{"formula": "a Si dangling bond (backed by two O and one Si) with added S near the interface of SiO2 on Si0.75Ge0.25(110) strained to Si", "case": "1.4 Å into the amorphous SiO2 from interface 1", "xc": "DFT-HSE06", "remark": "one site in one model; one charge is only metastable; a lower structure may be missing; the passivant also bonds to other atoms; this method missed its lab check", "(+1/-1) charge transition level above the VBM of Si0.75Ge0.25 [eV]": -0.11, "(0/-1) charge transition level above the VBM of Si0.75Ge0.25 [eV]": -0.34}
{"formula": "missing silicon atom near the interface of pseudomorphic Si0.75Ge0.25 on Si(001)", "case": "in the Si0.75Ge0.25, 3.4 Å away from interface 1", "xc": "DFT-r2SCAN", "remark": "one site in one model; one charge is only metastable; a nearby site is lower; a lower state of another sort isn't counted; the same calculation in HSE06 missed its lab check", "(+1/0) charge transition level above the VBM of Si0.75Ge0.25 [eV]": -0.23, "(-1/-2) charge transition level above the VBM of Si0.75Ge0.25 [eV]": -0.08}